| formula | space group | system | theory | result |
|---|---|---|---|---|
| Fe3Pt2Ni3 | P-4m2 | - | GGA-PBE | magnetic moment per atom 1.4 μ_B/atom |
| Ge3Sn | P-6m2 | - | GGA-PBEsol | c44 31.17 GPa |
| CuTlO2 | P63/mmc | - | GGA-PBEsol | ΔHf -0.6 eV per atom |
| CoAg2Al | P3m1 | P = 15 GPa | EAM (force field) | mean atomic volume 14 Å³/atom |